formula, space group, system, functional, remark, result
Sn₇S₂Se₂Te₃, R3̄m, under biaxial strain of +1.2% in the (0001) plane, PET-OMat-S (machine-learned potential), -, atomic volume 29.2 Å3/atom
LaVNO, P4/mmm, -, LDA (VWN), -, magnetization M 0.00 μB/atom
Ba2MnZn2As2O2, I4/mmm, spins ferromagnetic, WC, doubtful: it includes the strain energy of another functional's geometry, E_form -1.45 eV per atom
CdBe4S3Te2, Imm2, -, DFT-PBEsol, -, atomic volume 19.1 Å3/atom
Nb₂Sn₃SSe₉, P3m1, -, PBEsol+DMFT, -, largest paramagnetic-state d-shell local moment at long times 0.274 μB; maximum equal-time d-shell moment 1.721 μB; QP mass enhancement 1.195
LiTiCoSn, F4̄3m, -, DFT-r2SCAN, -, electron band mass 4.05 m₀
Ni₅Sn, R32, ferromagnetic configuration, TM, -, density of states within about 0.4 eV of the Fermi energy 1.422 states/eV per atom; spin polarisation near the Fermi level -17.56 %; maximum local spin moment 0.234 μB
Ba₂CdBr₆, P3̄1m, -, DFT-HSE06, -, theoretical bandgap 4.32 eV